Simulation summary

(C₂H₆)(S₁₂) (space group R-3m), P substituting for S / the study of a defect (r2SCAN+rVV10, against HSE06's band edges) / defect formation energy at mid-gap under the most favorable growth conditions: 1.60 eV
O₂Si (space group C2/c), Cu interstitial / the study of a defect (r2SCAN, against HSE06's band edges) / defect formation energy at mid-gap under the most favorable growth conditions: 2.94 eV / Cu_i formation energy (EF at midgap, elemental Cu reference): 2.94 eV